First-principles data

Ni segregated to the Rh(111)/Ru(0001) coherent interface, one solute atom per 0.75 nm², with Ru strained -0.6% and -0.6% to fit a 1:1 surface-cell match at 0° rotation | r2SCAN meta-GGA (remark: not checked against measurements; an idealized interface, with no sites tried inside the Ru; the host has moments that may be an artifact; the conductor would break within itself first) | E_seg^FS, solute from a bulk substitutional site in Rh to the Rh fracture surface (negative = binding) -0.22 eV